formula	symmetry	method	density of states within about 0.4 eV of the Fermi energy [states/eV per atom]
Mo4S4SeTe3	P3m1	rVV10	0.086